{"formula": "Y₂SeS₂", "sg": "C2/m, #12", "xc": "PBEsol", "ΔEf [eV/atom]": -2.06}
{"formula": "Ge₃Sb₂Se₂Te₄", "sg": "R3m, #160", "xc": "optPBE-vdW", "ΔEf [eV/atom]": -0.12}
{"formula": "ScZrGa", "sg": "P4/nmm, #129", "xc": "HSE06", "ΔEf [eV/atom]": -0.42}
{"formula": "Sr₂TeI₂", "sg": "R3̄m, #166", "xc": "r2SCAN+rVV10", "ΔEf [eV/atom]": -2.14}
{"formula": "Ta₂NbN₃", "sg": "P6̄2c, #190", "xc": "LDA", "remark": "doubtful: it includes the strain energy of another functional's geometry", "ΔEf [eV/atom]": -1.56}
{"formula": "InAu2Sb", "sg": "Pmmm", "xc": "HSE06", "remark": "doubtful: it includes the strain energy of another functional's geometry", "ΔEf [eV/atom]": -0.07}
{"formula": "Rb₂PdP₂", "sg": "Cmcm, #63", "xc": "rMS-RPBEl", "ΔEf [eV/atom]": -0.52}
{"formula": "InGaB₄N₆", "sg": "Cm, #8", "xc": "r²SCAN", "ΔEf [eV/atom]": -0.67}
{"formula": "NiAgIn", "sg": "F4̄3m, #216", "xc": "optB88-vdW", "ΔEf [eV/atom]": 0.21}
{"formula": "Fe5As", "sg": "Cmmm", "xc": "HSE06", "remark": "doubtful: it relaxed to a cell whose proportions differ from the given one's by over 8%", "ΔEf [eV/atom]": -0.11}
{"formula": "In2HfCl2Br4", "sg": "C2/m", "xc": "PET-OMAD-S (machine-learned potential)", "ΔEf [eV/atom]": -1.28}
{"formula": "TaMo₄", "sg": "R3̄m, #166", "xc": "HSE06", "ΔEf [eV/atom]": -0.11}
{"formula": "InHOS", "sg": "P2₁/m, #11", "xc": "LDA", "remark": "doubtful: it includes the strain energy of another functional's geometry", "ΔEf [eV/atom]": -1.18}
{"formula": "NaLuTe2", "sg": "P-3m1", "xc": "PBEsol", "ΔEf [eV/atom]": -1.23}
{"formula": "HgS", "sg": "P4₂/mnm, #136", "lab value": "HgS (α (cinnabar), P3121): formation enthalpy -58.2 kJ/mol (298 K)", "xc": "r²SCAN", "remark": "doubtful", "ΔEf [eV/atom]": -0.16}
{"formula": "MgZnSn2As4", "sg": "I-4", "xc": "PBEsol", "ΔEf [eV/atom]": -0.20}
{"formula": "ReMoS₃Te", "sg": "P3m1, #156", "xc": "r2SCAN+D3(BJ)", "ΔEf [eV/atom]": -0.58}
{"formula": "Cu3Ni", "sg": "Fm-3m", "xc": "MS2", "remark": "doubtful: it includes the strain energy of another functional's geometry", "ΔEf [eV/atom]": 0.08}
{"formula": "Rb2CdZrO4", "sg": "I-4", "xc": "LDA", "ΔEf [eV/atom]": -2.24}
{"formula": "Al₅N₂P₂Sb", "sg": "R3m, #160", "xc": "N12", "ΔEf [eV/atom]": -0.29}
{"formula": "Ti₂GaN", "sg": "R3m, #160", "xc": "WC", "remark": "doubtful: it includes the strain energy of another functional's geometry", "ΔEf [eV/atom]": -1.32}
{"formula": "Zr2GeAsTe2", "sg": "P-4m2", "xc": "vdW-DF-cx", "remark": "doubtful: it includes the strain energy of another functional's geometry", "ΔEf [eV/atom]": -0.90}
{"formula": "Hf₂B", "sg": "R3̄m, #166", "xc": "r2SCAN+rVV10+SOC", "ΔEf [eV/atom]": -0.52}
{"formula": "CaMgScWO₆", "sg": "Cm, #8", "xc": "PBEsol", "ΔEf [eV/atom]": -2.78}